DFT results

- Ba4GdPd3O12 (space group C2/m): r²SCAN D(EF) 0.41 per eV per atom
- monoclinic CeNiSe3Tl (space group P21/m, #11): r²SCAN+rVV10 D(EF) 0.73 per eV per atom
- orthorhombic HfMg5Rh6 (space group Cmmm, #65): r²SCAN D(EF) 0.38 per eV per atom
- monoclinic Cr4Ir2Rh3 (space group C2/m, #12): r²SCAN D(EF) 0.84 per eV per atom